{"compound": "tetragonal Rb2GeCl4Br2", "space_group": "I4/mmm, no. 139", "system": "neutral V_Cl center, vs. pure elements, 36 atoms/cell", "method": "DFT-r2SCAN", "defect formation energy [eV]": 1.84}
{"compound": "RbBe4As3", "space_group": "P4/mmm", "method": "DFT-HSE06", "computed largest gap near EF [eV]": 1.048, "computed E_gap (HOMO-LUMO) [eV]": 1.048}
{"compound": "orthorhombic Ti3MoCo2Si3(010) slab", "space_group": "Amm2, no. 38", "system": "16.1 Å thick layer", "method": "optPBE-vdW", "density of states within about 0.2 eV of the Fermi energy [states/eV per atom]": 0.736}
{"compound": "Ga2AlB2P5", "space_group": "Cm", "method": "DFT-HSE06", "computed largest gap near EF [eV]": 1.468, "computed E_gap (HOMO-LUMO) [eV]": 1.468}
{"compound": "Ir2Co2NiAl5", "space_group": "P2/m", "system": "(110) surface, 10.6 Å film", "method": "BEEF-vdW", "E_vac − EF [eV]": 4.62}
{"compound": "triclinic Rb3KThSe4", "space_group": "P1, no. 1", "method": "r²SCAN+SOC", "remark": "doubtful: it includes the strain energy of another functional's geometry", "formation energy [eV atom⁻¹]": -1.59}
{"compound": "tetragonal Zr4NiP(101) slab", "space_group": "P4/mcc, no. 124", "system": "6.1 Å thick layer", "method": "SevenNet-l3i5 (machine-learned potential)", "surface energy σ [J/m^2]": 1.29}
{"compound": "RbTlZn2Sb2", "space_group": "P-3m1", "system": "(11-20) surface, 4.5 Å film", "method": "DFT-HSE06", "computed Eg [eV]": 1.53}
{"compound": "AuBiTe", "system": "(001) film, slab thickness of about 10 Å, indexed in the ordered cell, Bi atoms nearest the surface replaced with In", "method": "HISS", "conduction band minimum below the vacuum level [eV]": 4.73}
{"compound": "cubic MoMn2Al", "space_group": "Fm-3m, no. 225", "method": "PET-OMat-S (machine-learned potential)", "formation energy [eV atom⁻¹]": -0.22}
{"compound": "cubic FeRh2In(110) slab", "space_group": "Fm-3m, no. 225", "system": "8.7 Å thick layer", "method": "DFT-r2SCAN", "total magnetic moment per atom [Bohr magnetons per atom]": 1.11}
{"compound": "tetragonal SrMgAu5(100) slab", "space_group": "I-4m2, no. 119", "system": "3.6 Å thick layer", "method": "mBEEF", "remark": "doubtful: it includes the strain energy of another functional's geometry", "surface energy σ [J/m^2]": 0.91}
{"compound": "Zn8CdSe9", "space_group": "Cm", "system": "middle pair", "method": "DFT-PBEsol", "E_int of the pair (< 0 for attraction) [eV]": -0.051}
{"compound": "Ti2GeO6", "space_group": "P42/mnm", "system": "(001) surface, 17.6 Å film", "method": "DFT-r2SCAN", "surface energy σ [J/m^2]": 2.04}
{"compound": "Zr3PdAu2Zn3", "space_group": "P-62m", "system": "(10-10) surface, 19.3 Å film", "method": "DFT-PBEsol", "E_vac − EF [eV]": 4.15}
{"compound": "trigonal RuRh2Ga3(10-10) slab", "space_group": "P-3m1, no. 164", "system": "7.3 Å thick layer", "method": "DFT-r2SCAN", "E_vac − EF [eV]": 4.50}
{"compound": "monoclinic Pd8AuZn2(001) slab", "space_group": "C2/m, no. 12", "system": "11.8 Å thick layer", "method": "HSE12", "density of states within about 0.2 eV of the Fermi energy [states/eV per atom]": 0.368}
{"compound": "Ba3Pd4Zn4", "space_group": "I-43m", "system": "(001) surface, 7.9 Å film", "method": "DFT-PBEsol", "density of states within about 0.2 eV of the Fermi energy [states/eV per atom]": 0.488}
{"compound": "orthorhombic LaAuS2(001) slab", "space_group": "Pmma, no. 51", "system": "11.5 Å thick layer", "method": "DFT-PBEsol", "computed Eg [eV]": 0.63}
{"compound": "Cd2Zn5Te7", "space_group": "R3m", "method": "DFT-r2SCAN", "a [Å]": 4.403, "unit-cell parameter c [Å]": 76.06}
{"compound": "distorted 1T-niobium(IV) telluride", "system": "Na_Nb center (site 2 of 2), sublattice concentration 1/9", "method": "DFT-PBEsol", "density of states within about 0.4 eV of the Fermi energy [states/eV per atom]": 0.451}
{"compound": "monoclinic La8Te3S9", "space_group": "C2, no. 5", "method": "DFT-HSE06", "enthalpy of mixing ΔH_mix from the Fddd end members La2Te3 and La2S3 [meV atom⁻¹]": 9.647}
{"compound": "Rh4NiZn", "system": "(100) film, about 13 Å thick (on the ordered crystal's own axes)", "method": "DFT-HSE06", "computed Eg [eV]": 0.00}
{"compound": "cubic LaOH", "space_group": "F-43m, no. 216", "system": "neutral Li_i center, vs. pure elements, 24 atoms/cell", "method": "DFT-PBEsol", "defect formation energy [eV]": 1.34}
{"compound": "InGaAl3P5", "space_group": "Cm", "system": "neutral P vacancy (site 3 of 5), 30-atom cell, from the pure elements", "method": "DFT-PBEsol", "defect formation energy [eV]": 4.12}
{"compound": "cubic manganese diantimonide(111) slab", "space_group": "Pa-3, no. 205", "system": "7.5 Å thick layer", "method": "vdW-DF-cx", "E_vac − EF [eV]": 4.50}
{"compound": "MgPt5As", "space_group": "P4/mmm", "system": "Sb substituting for As, 1 in 4", "method": "PET-OMat-S (machine-learned potential)", "ΔE_sub [eV]": 0.20}
{"compound": "trigonal SrAg2Te2", "space_group": "P-3m1, no. 164", "system": "neutral V_Te center, 45-atom supercell", "method": "HISS", "computed largest gap near EF [eV]": 2.298, "computed E_gap (HOMO-LUMO) [eV]": 2.298}
{"compound": "monoclinic Zr2Ta2WC5", "space_group": "C2/m, no. 12", "system": "neutral H_i center, vs. pure elements, 30 atoms/cell", "method": "DFT-PBEsol", "defect formation energy [eV]": 1.63}
{"compound": "rhombohedral BaRh4O8", "space_group": "R-3m, no. 166", "system": "S_O center (site 1 of 2), sublattice concentration 1/16", "method": "DFT-r2SCAN", "ΔE_sub [eV]": 0.85}
{"compound": "C40 chromium disilicide", "space_group": "P6222, no. 180", "system": "Cu_Si center, sublattice concentration 1/18", "method": "DFT-PBEsol", "remark": "doubtful: the moment doesn't fit the electron count, so bands are partly filled on this k-mesh", "net spin magnetisation per cell [μ_B]": 1.904, "largest local magnetic moment (spin contribution) [μ_B]": 0.304}
{"compound": "A15 triniobium germanide", "space_group": "Pm-3n, no. 223", "system": "Pb_Ge center, sublattice concentration 1/8", "method": "DFT (LDA)", "remark": "doubtful: it includes the strain energy of another functional's geometry", "ΔE_sub [eV]": 1.65}